Computed values

We ran SOGGA on Sr2TiSnO6 in C2/m and found that its E_f is -2.76 eV/atom. We ran DFT-r2SCAN on Zn4Cd3O7 in R3m and found that its E_f is -1.38 eV/atom. We ran rMS-RPBEl on Cu3Te2 in P-3m1 and found that its E_f is 0.02 eV/atom. When Pt2VHf in Imma is calculated with PET-OMAD-S (machine-learned potential), the E_f is -0.59 eV/atom. When CaHOF in Pmn21 is calculated with rMS-RPBEl, the E_f is -2.49 eV/atom. When GaRhRuTa in F-43m is calculated with DFT-HSE06, the E_f is -0.73 eV/atom. We ran DFT-HSE06 on AuNa3S2 in R-3c (remark: doubtful: it includes the strain energy of another functional's geometry) and found that its E_f is -0.99 eV/atom. We ran WC on AuPdRuV in Pmmm (remark: doubtful: it includes the strain energy of another functional's geometry) and found that its E_f is -0.02 eV/atom.